Simulation summary

orthorhombic Mo2C (dimolybdenum carbide) [Pbcn, no. 60], (001) slab, ζ-Fe2N-type structure, axes a < c < b, 15.6 Å slab, relaxed in the 1×1 cell, a cut that shares one atomic plane's atoms between the two sides, with C outermost on both sides | DFT-r2SCAN | work function: 5.0 eV; vs observed: Mo2C (phase not stated): work function 4.74 eV